[r²SCAN+rVV10] non-crystalline Ta2O5 with 4.7 OH nm⁻², on which O-H* + MoO2Cl2 → O-MoO2Cl* + HCl has taken place, H2 adsorbed, A = 1.27 nm² per cell (remark: one patch of a glass that a learned potential made; the precursor's own reaction is doubtful; the reference surface relaxed to a lower form; the slab has a lower form): difference in cell dipole moment, after minus before adsorption (positive if its positive end points outward) = -0.01 e Å, ZPVE contribution to the adsorption energy = 0.07 eV, harmonic-limit adsorption entropy at 250 °C, 1 bar = -76 J/(mol K)